Simulation summary

| Crystal | Space group | System | Theory | Remark | Result |
|---|---|---|---|---|---|
| NbSn3S8 | - | Zr substituting for Nb in a sheet, 1 in 4 | r²SCAN+SOC | doubtful: it includes the strain energy of another functional's geometry | substitution energy -1.94 eV |
| Ti$_5$Te$_4$ | I4/m | - | r²SCAN+SOC | doubtful: it includes the strain energy of another functional's geometry | energy of formation -0.77 eV per atom |
| Ni2InO4 | I41/amd | - | DFT (r2SCAN) | - | density of states within about 0.4 eV of the Fermi level 0.353 states/eV per atom; spin polarisation near the Fermi level 99.17 %; largest spin moment on one atom 1.310 μB |
| Mn5Si3-type Y$_5$Si$_3$ | - | Mn$_{\mathrm{Si}}$ center, 1 in 12 | DFT (r2SCAN) | - | substitution energy 2.70 eV |